- trigonal GaScYN3 [P3m1], (0001)-plane biaxial strain: -0.75%: PET-MAD-S 1.6 (machine-learned potential) strain-induced change in total energy 1.844 meV per atom, half-trace of the in-plane stress tensor (compression negative) -3.406 GPa
- HfVNbN3 [I4mm]: PET-MAD-S 1.6 (machine-learned potential) B0 253 GPa
- cubic NiMgP [F-43m]: LDA formation enthalpy -0.52 eV/atom
- SrCaGa8 [Cmmm]: PET-OMAD-S (machine-learned potential) formation enthalpy -0.41 eV/atom